Simulation summary

- low quartz (SiO2), complex of O-site C and Si-site Ge, charge -1, C1 symmetry: RPBE at r²SCAN's lattice bond length C-Si (at the defect) 1.782 Å
- Si, complex of a substitutional Ge impurity and C in an interstitial position, charge 0, Cs symmetry: DFT-r2SCAN bond length C-Si (the shortest at the defect, 64-site cell, one k-point) 1.734 Å, net spin moment 0 μB